Q: What does optB88-vdW give for a (11-20)-oriented surface of F6 Pd1 Sr1 (R-3m) (14.5 Å thin film)?
A: The electron affinity is 6.63 eV.

Task: estimate the GGA-PBEsol result for Na substituting for Nb in NbPt2 (Immm) (1 in 9) (remark: doubtful).
Answer: substitution energy 3.28 eV

Q: What does HSE give for Pb on the Bi site in Au4 Bi1 In1 Sb2 (I4/mmm) (1/4 substitution)?
A: The substitution energy is -0.08 eV.

Q: What does HSE give for a neutral Y vacancy defect (next to 4 Se and 2 Si) in Se1 Si1 Y2 (P4/mmm) (32-site supercell)?
A: The density of states within about 0.4 eV of the Fermi level is 0.269 states/eV per atom.